First-principles data

RuTlO3 (R-3)
functional: r2SCAN+rVV10
ΔE_hull: 27 meV atom⁻¹
E_coh: 4.58 eV atom⁻¹
crystal density: 7.44 g/cc
formation energy E_f calculated with spin–orbit coupling (SOC): -1.033 eV atom⁻¹

Au3Cu(100) (Pm-3m), terminated by half a layer of Au, with CuAu beneath
functional: r2SCAN meta-GGA
perpendicular relaxation of the outermost gold atoms away from the slab's central plane: -0.31 Å